Calculated properties

Formula  Symmetry  System  Functional  Remark  Seebeck coefficient at 600 K and a carrier concentration of 1e+18 cm⁻³ [μV/K]  Seebeck coefficient at 600 K and a carrier concentration of 1e+19 cm⁻³ [μV/K]  Seebeck coefficient at 600 K and a carrier concentration of 1e+20 cm⁻³ [μV/K]
Ca3PbH2  Cmcm  electrons  r2SCAN with spin–orbit coupling  The undoped crystal's own electrons and holes change the coefficient by 10 μV/K or more up to 10¹⁸ per cm³ at 300 K, up to 10¹⁹ at 600 K and up to 10¹⁹ at 900 K, and the second set's often at heavier doping and lower temperature too. Those values hang on the gap, and on giving electrons and holes the same relaxation time. r2SCAN usually makes a gap too narrow. HSE06 gives these bands a gap of 0.26 eV  -95  -178  -102